First-principles data

As₅Te₇I [P1], I_Te⁰ (site 3 of 7), 26 atoms/cell | LDA (remark: doubtful) | computed E_gap (HOMO-LUMO) 0.000 eV
ordered Sn₀.₅Ge₀.₅S₀.₁₂₅Se₀.₈₇₅ [Pm], V_Sn⁰ (site 2 of 3), 32 atoms/cell | optB86b-vdW | computed E_gap (HOMO-LUMO) 0.182 eV
K2UO4 [I4/mmm], Pu substituting for U, 1 in 5 | HSE | computed E_gap (HOMO-LUMO) 2.851 eV | net magnetic moment of the simulation cell (spin only) 2 μB | highest spin moment of any atom 2.393 μB
cation-ordered rock-salt lithium orthoniobate, Mn_Li, on 1 of 12 sublattice sites | GW (G0W0@r2SCAN) | computed E_gap (HOMO-LUMO) 1.865 eV